When Cu impurity in the Σ7 (0001) twist GB of hcp Ru (one solute atom per 1.33 nm²) is calculated with r2SCAN (remark: this method missed its lab check), the E_seg,min (from a bulk Ru substitutional site, negative if bound) is -0.58 eV.